At the r²SCAN level, the fcc Rh(111) / about 15 Å of melt-quenched TiN / fcc Rh(111) junction (the lowest in energy of 3 small samples, listed from the bottom up, close-packed rows parallel, the two leads aligned) (remark: this method missed its lab check; a learned potential made the glass; the film is partly ordered; it has moments that may be an artifact) shows a rigid work of separation at the weakest rigid cut of 3.57 J/m^2, a relaxed work of separation at the weakest unrelaxed cut of 3.40 J/m^2, an unrelaxed Wad, lower Rh/TiN of 5.43 J/m^2 and a rigid-cut work of separation, TiN/upper Rh of 4.84 J/m^2.
According to r²SCAN, the body-centred cubic Mo(110) / melt-quenched W5Si3 / body-centred cubic Mo(110) structure with a W5Si3 thickness near 10 Å (lowest-E of 3 small models, layers in order from the bottom up, parallel close-packed rows) (remark: this method missed its lab check; a learned potential made the glass; the film is partly ordered; it has moments that may be an artifact) has a rigid work of separation at the weakest rigid cut of 4.86 J/m^2, a relaxed work of separation at the weakest unrelaxed cut of 3.86 J/m^2, an unrelaxed Wad, lower Mo/W5Si3 of 5.63 J/m^2 and a rigid-cut work of separation, W5Si3/upper Mo of 5.51 J/m^2.